DFT results

Pm-3m ZrRu(110) on P63mc AlN(10-10)
functional: r2SCAN+rVV10 with HSE06 band edges
remark: this method failed a lab check: a barrier's change between two metals on one substrate
n-type barrier height: 2.76 eV
p-type barrier height: 2.89 eV

P4/mmm TiAl(110) on P42/mnm MgSb2O6(100)
functional: r2SCAN+rVV10 with HSE06 band edges
remark: this method failed a lab check: a barrier's change between two metals on one substrate
n-type barrier height: -0.209 eV
p-type barrier height: 3.48 eV

Fm-3m Al(111) on P63/mmc Li3P(0001)
functional: r2SCAN+rVV10 with HSE06 band edges
remark: this method failed a lab check: a barrier's change between two metals on one substrate
n-type barrier height: 0.150 eV
p-type barrier height: 1.13 eV

single-layer ZrSe₂/RuAl(110) interface
functional: r2SCAN+rVV10 with HSE06 band edges
remark: this method failed a lab check: a barrier's change between two contacts, against spectra
n-type barrier height: 0.355 eV
p-type barrier height: 0.687 eV

K-ended KMgF₃(001)/Ce(111) interface
functional: r2SCAN+rVV10 with HSE06 band edges
n-type barrier height: 2.51 eV

Fm-3m Au(100) on R-3c Al2O3(0001), fit 4
functional: r2SCAN+rVV10 with HSE06 band edges
remark: this method failed a lab check: a barrier's change between two metals on one substrate
n-type barrier height: 5.95 eV
p-type barrier height: 2.25 eV
measured: Au on Al2O3 (amorphous): Schottky barrier for electrons 4.1 eV (ALD film on (100) Si, not crystallized, internal photoemission)

orthorhombic AuSn₄(110) on a rock-salt MgO(100) substrate, lattice match 2
functional: r2SCAN+rVV10 with HSE06 band edges
remark: this method failed a lab check: a barrier's change between two metals on one substrate
n-type barrier height: 3.49 eV
p-type barrier height: 3.20 eV

cubic TbHg(100) on a cubic ZnSe(110) substrate, lattice match 2
functional: r2SCAN+rVV10 with HSE06 band edges
remark: this method failed a lab check: a barrier's change between two metals on one substrate; 4f levels left out
n-type barrier height: 0.453 eV
p-type barrier height: 1.89 eV

C15 NdMg₂(111) on a hexagonal K₃Sb(0001) substrate
functional: r2SCAN+rVV10 with HSE06 band edges
remark: this method failed a lab check: a barrier's change between two metals on one substrate; 4f levels left out
n-type barrier height: -0.360 eV
p-type barrier height: 1.23 eV

monolayer SnSe on VTe2
functional: r2SCAN+rVV10 with HSE06 band edges
remark: this method failed a lab check: a barrier's change between two contacts, against spectra
n-type barrier height: 1.34 eV
p-type barrier height: 0.204 eV

hexagonal ZrNi₃(0001) on a trigonal La₂O₃(0001) substrate
functional: r2SCAN+rVV10 with HSE06 band edges
remark: this method failed a lab check: a barrier's change between two metals on one substrate
n-type barrier height: 1.70 eV
p-type barrier height: 3.58 eV

V₅Si₃–Si(110) interface
functional: r2SCAN with HSE06 band edges
n-type barrier height: 0.538 eV
p-type barrier height: 0.581 eV

a-Ti₀.₆P₀.₄O₂.₂/GaN heterojunction
functional: r2SCAN with hybrid band edges
remark: a learned potential made the glass; this method failed a lab check: barrier for electrons
conduction band discontinuity (Ti₀.₆P₀.₄O₂.₂ minus GaN): 1.39 eV

P6/mmm VB2(10-12) on Fm-3m Li3Sb(110), fit 2
functional: r2SCAN+rVV10 with HSE06 band edges
remark: this method failed a lab check: a barrier's change between two metals on one substrate
n-type barrier height: 0.364 eV
p-type barrier height: 0.664 eV

Ca-ended CaSnO₃(010)/Ir(001) interface
functional: r2SCAN+rVV10 with HSE06 band edges
n-type barrier height: 1.23 eV

C2/m TaSb2(20-1) on Imma Zn2SnO4(010) [spinel (110)]
functional: r2SCAN+rVV10 with HSE06 band edges
remark: this method failed a lab check: a barrier's change between two metals on one substrate
n-type barrier height: 0.0230 eV
p-type barrier height: 2.79 eV

body-centered tetragonal In(101) on a hexagonal ZnO(0001)A substrate
functional: r2SCAN+rVV10 with HSE06 band edges
remark: this method failed a lab check: a barrier's change between two metals on one substrate
n-type barrier height: 0.0193 eV
p-type barrier height: 2.50 eV
measured: In on ZnO: Schottky barrier for electrons 0.3 eV (300 K, n-type, highest reported value)

P63/mmc La(0001) on Fm-3m CaF2(111)
functional: r2SCAN+rVV10 with HSE06 band edges
remark: this method failed a lab check: a barrier's change between two metals on one substrate
n-type barrier height: 1.76 eV
p-type barrier height: 7.73 eV

cubic TiIr₃(110) on a cubic ZnS(110) substrate
functional: r2SCAN+rVV10 with HSE06 band edges
remark: this method failed a lab check: a barrier's change between two metals on one substrate
n-type barrier height: 1.42 eV
p-type barrier height: 1.98 eV

monolayer SnSe on Tl(10-10)
functional: r2SCAN+rVV10 with HSE06 band edges
remark: this method failed a lab check: a barrier's change between two contacts, against spectra
n-type barrier height: 0.503 eV
p-type barrier height: 1.04 eV

α-Ga(001) on a trigonal MgI₂(01-11) substrate
functional: r2SCAN+rVV10 with HSE06 band edges
remark: this method failed a lab check: a barrier's change between two metals on one substrate
n-type barrier height: 2.04 eV
p-type barrier height: 2.10 eV

Rh₂Si–InGaAs₂(110) interface
functional: r2SCAN with HSE06 band edges
remark: this method failed a lab check: a barrier's change between two contacts on one III–V crystal; this method failed a lab check: a barrier's change between two nitrides or other such compounds on Si or Ge
n-type barrier height: -0.203 eV
p-type barrier height: 0.722 eV

TiSi₂(010) (Cmcm) on a rhombohedral B(10-11) substrate
functional: r2SCAN+rVV10 with HSE06 band edges
remark: this method failed a lab check: a barrier's change between two metals on one substrate
n-type barrier height: 1.30 eV
p-type barrier height: 0.752 eV

K–AlSb(001) interface
functional: r2SCAN with HSE06 band edges
remark: this method failed a lab check: a barrier's change between two contacts on one III–V crystal; this method failed a lab check: a barrier's change between two nitrides or other such compounds on Si or Ge
n-type barrier height: 0.742 eV
p-type barrier height: 0.830 eV